First-principles data

At the r2SCAN level, MgFeTa4O12 (space group Cmmm) shows a G-modulus of 95 GPa and an E of 247 GPa.
According to r2SCAN, U2V2O11 (space group P21/c) has a magnetization M of 0.00 Bohr magnetons per atom.
At the r2SCAN level, LaNiAsO (space group P4/nmm) shows a mass density of 6.87 g/cc, a signed distance to the hull of all other phases (positive above) of -70 meV/atom, a cohesive energy per atom of 5.62 eV atom⁻¹ and a density of states at the Fermi energy of 0.37 per eV per atom.
According to TASK, AlBPN (space group R3m) has a calculated direct–fundamental bandgap difference (TASK) of 1.19 eV.
According to r2SCAN, Ni16Ag6As7 (space group Fm-3m) has a V/N of 12.8 Å³ per atom.
At the r²SCAN+rVV10 level, a (0001)-oriented surface of NaTaTe2 (space group P6_3/mmc) shows a surface energy σ of 0.64 J m-2.
According to r2SCAN, ScRhSe (space group F-43m) has a V/N of 18.4 Å³ per atom.
At the HSE06 level, AcWN3 (space group Pca2_1) shows an enthalpy of formation of -1.00 eV atom⁻¹.
According to HSE06 (on a learned potential's structures, which DFT didn't relax again where its forces were small, with any size correction from that potential's own relaxations, and in HSE06's lattice), Sr3Ga2O6 (space group I4/mmm) has a HSE06 diffusion barrier for interstitial copper along the most favourable path of 0.36 eV.
At the r²SCAN+rVV10 level, RbTaV2O8 (space group P2/c) shows a G-modulus of 36 GPa and an E of 95 GPa.
At the r2SCAN level, ThSiO4 (space group P21/c) shows a G-modulus of 71 GPa and an E of 187 GPa.
At the r²SCAN+rVV10 level, Bi2Cd3OF10 (space group Pm) shows an enthalpy of formation of -2.39 eV atom⁻¹.